First-principles data

Pt9Hf2Sb (P4/mmm, #123), neutral missing platinum atom (site 1 of 4), simulation box of 24 atoms by HSE06 => density of states within about 0.4 eV of the Fermi level 0.267 states/eV per atom
AlFeRu2 (R-3m, #166), manganese on the iron site, 1/8 substitution by PBEsol => lattice constant a 4.174 Å, lattice constant c 10.22 Å, mean distance from the doped site to its 8 nearest neighbours 2.556 Å, change in volume per atom 0.009 %
Zn3Cu2Ta (P4/mmm, #123) by PBEsol => density of states within about 0.2 eV of the Fermi level 0.359 states/eV per atom, shear modulus (Hill average) 66.23 GPa, Young's modulus (Hill average) 173.3 GPa, elastic constant C11 232.7 GPa, elastic constant C12 103.0 GPa, elastic constant C13 131.5 GPa
InK3Br4 (I4/mmm, #139) by HSE06 => bulk modulus 15 GPa
Pt5Mn3 (P2/m, #10), neutral missing platinum atom (site 4 of 4), simulation box of 32 atoms by PBEsol => mean outward shift of the defect site's first shell of neighbours -0.042 Å, largest shift of a host atom 0.066 Å
Pt3VS4Se4 (Pm, #6), atomically thin sheet, 1 ML by r2SCAN => largest spin moment on one atom 1.240 μB
Cu3SbSe4 (I-42m, #121), titanium on the antimony site, 1/4 substitution by PET-OMAD-S (machine-learned potential) => substitution energy -2.20 eV
CrSrBaO4 (P21/m, #11) by SevenNet-l3i5 (machine-learned potential) => volume 17.7 Å³ per atom
CdRb2O2 (Pbcn, #60) by HSE06 => calculated band gap 2.68 eV
Pt4MoVSi6 (Pm, #6), neutral nitrogen interstitial, 24-atom supercell, referenced to the pure elements by PBEsol => formation energy 1.45 eV
Cs2SrMnBr6 (P-3m1), neutral Mn interstitial, 30-atom cell, from the pure elements by r2SCAN => formation energy 2.65 eV
PtTiNb2S8 (P3m1), neutral Nb vacancy (site 1 of 2), 36-atom cell by GFN1-xTB (tight binding) => density of states within about 0.4 eV of the Fermi level 0.937 states/eV per atom
MnFe (R-3m) by PBEsol => density of states within about 0.4 eV of the Fermi level 1.341 states/eV per atom, spin polarisation near the Fermi level 54.49 %, largest spin moment on one atom 1.620 μB, magnetocrystalline anisotropy (positive for an easy axis) 0.000 meV/atom, magnetocrystalline anisotropy per volume (positive for an easy axis) 0.001 MJ/m³, orbital moment of the most magnetic element 0.032 μB
Mn2Fe5Co (I4/mmm), Ni substituting for Co, 1 in 4 by MACE-MPA-0 (machine-learned potential) => substitution energy 0.12 eV
NiIr5 (P4/mmm, #123) by PET-OMat-S (machine-learned potential) => volume 13.9 Å³ per atom
Cd2SrBaSb2Br2 (P2/m, #10) by mTASK => calculated band gap 0.88 eV